Calculated properties

| Formula | Space group | System | Functional | Remark | ΔHf [eV per atom] |
|---|---|---|---|---|---|
| magnesium silver chloride (MgAgCl3) | R-3, no. 148 | - | DFT (PBEsol) | - | -1.3 |
| Ga-Pt-Ag compound GaPt3Ag12 | Im-3m, no. 229 | - | DFT (PBEsol) | - | 0.0 |
| Ba4GeBr4 | C2/m | - | PET-MAD-S 1.6 (machine-learned potential) | - | -2.0 |
| tin tantalum niobium oxide (SnTaNbO6) | Cm, no. 8 | - | HSE06 hybrid DFT | - | -2.4 |
| hafnium rhodium carbide (Hf2Rh6C) | Fm-3m, no. 225 | - | DFT (PBEsol) | - | -0.7 |
| rubidium potassium copper arsenide (Rb2KCu3As2) | R-3m, no. 166 | - | WC | doubtful: it includes the strain energy of another functional's geometry | -0.2 |
| SrSbVO5 | P-1, no. 2 | - | MS1 | doubtful: it includes the strain energy of another functional's geometry | -2.4 |
| Hf4TeS3H4Br4 | R3m | - | PET-OMat-S+D3(BJ) (machine-learned potential) | - | -1.3 |
| calcium nickel silicide (CaNiSi2) | P63/mmc, no. 194 | - | SevenNet-0 (machine-learned potential) | - | -0.6 |
| HfZrS2Se2 | Cm, no. 8 | - | vdW-DF3-opt2 | doubtful: it includes the strain energy of another functional's geometry | -1.5 |
| Pt-Cu compound Pt2Cu | Pnma, no. 62 | - | r²SCAN+SOC | doubtful: it includes the strain energy of another functional's geometry | -0.1 |
| CsRbNa4Ag6P4 | P2/m, no. 10 | - | HSE06 hybrid DFT | - | -0.3 |
| RuNi3Al4 | P4/mmm | - | PET-OMat-S (machine-learned potential) | - | -0.7 |
| Lu2Si2O7 | C2/m, no. 12 | - | DFT-LDA | doubtful: it includes the strain energy of another functional's geometry | -3.5 |
| Ta-Ru-Al compound TaRu3Al2 | P4/mmm, no. 123 | - | r2SCAN meta-GGA | - | -0.7 |
| Cu4Mg2SiGeS8 | Amm2, no. 38 | - | SCAN | doubtful: it includes the strain energy of another functional's geometry | -0.8 |
| erbium silver silicide (ErAgSi) | P-62m, no. 189 | - | MACE-MPA-0 (machine-learned potential) | - | -0.6 |
| Rh-Co-Pt compound RhCo3Pt2 | P-3m1, no. 164 | - | PET-OMat-S (machine-learned potential) | - | 0.0 |
| tantalum sulfide (TaS5) | P21/m, no. 11 | free-standing 2D crystal, 1 monolayer | HSE06+D3(BJ) | doubtful: it includes the strain energy of another functional's geometry | -0.5 |
| zirconium niobium telluride (Zr2NbTe6) | C2/m, no. 12 | free-standing 2D crystal, 1 monolayer | r2SCAN meta-GGA | doubtful: it includes the strain energy of another functional's geometry | -0.8 |
| Ag2Au2AsP3O8 | Pm, no. 6 | - | HSE06+D3(BJ) | doubtful: it includes the strain energy of another functional's geometry | -1.0 |
| Ca-In-Sn-Bi compound CaIn2SnBi2 | Pmc21, no. 26 | - | r2SCAN meta-GGA | - | -0.2 |
| Lu-Au compound LuAu4 | I4/m, no. 87 | - | PET-MAD-S 1.6 (machine-learned potential) | - | -0.6 |
| Cu2GaBS4 | Ama2, no. 40 | - | PET-MAD-S 1.6 (machine-learned potential) | - | -0.6 |
| CaY8 | I4/mmm | - | DFT (PBEsol) | - | 0.1 |
| MgIn2 | C2/c | - | HSE06 hybrid DFT | doubtful: it includes the strain energy of another functional's geometry | -0.1 |
| Pt-Pd compound Pt8Pd | I4/mmm, no. 139 | - | DFT (PBEsol) | - | 0.0 |
| Zr-Mn compound Zr6Mn7 | R-3m, no. 166 | - | DFT (PBEsol) | - | -0.1 |
| Sc5SiSe2S3 | C2/m, no. 12 | - | DFT (PBEsol) | - | -1.7 |
| Nb-Ru-Ni-Al compound NbRuNiAl | I-4m2, no. 119 | - | DFT (PBEsol) | - | -0.4 |
| nickel copper sulfide (Ni2CuS6) | C2/m, no. 12 | - | r²SCAN+D3(BJ) | - | -0.3 |
| scandium copper selenide (Sc2CuSe) | Cmcm, no. 63 | - | HSE06 hybrid DFT | doubtful: it includes the strain energy of another functional's geometry | -1.0 |